PET-OMat-S (machine-learned potential) gives cubic perovskite PbMoO3 (No. 221) a frequency of the lowest Γ-point optical mode (negative values denote imaginary frequencies) of -81.29 1/cm.
PET-MAD-S 1.6 (machine-learned potential) gives Au4NF (No. 215) (P = 2.5 GPa) a frequency of the lowest Γ-point optical mode (negative values denote imaginary frequencies) of 14.90 1/cm.